Computed values

formula & system & functional & remark & log10 of the equilibrium fractional coverage by the intact molecule, ignoring reactions (250 °C) \\
\hline
a-Si$_{3}$N$_{4}$ with 4.3 NH$_{2}$/nm² and 4.3 NH/nm² & isopropanol adsorbed, cell footprint 1.16 nm², gas pressure set to 10 Pa & transition-state theory on HSE06-D3(BJ)//r2SCAN+rVV10 & not checked against measurements; one patch of a glass that a learned potential made; the slab has a lower form & -4.6 \\
a-Al$_{2}$O$_{3}$ with an OH site density of 7.2 sites/nm² & butanoic acid adsorbed, cell footprint 1.11 nm², gas pressure set to 10 Pa & transition-state theory on optB88-vdW//r2SCAN+rVV10 & not checked against measurements; one patch of a glass that a learned potential made; the slab has a lower form & -0.3 \\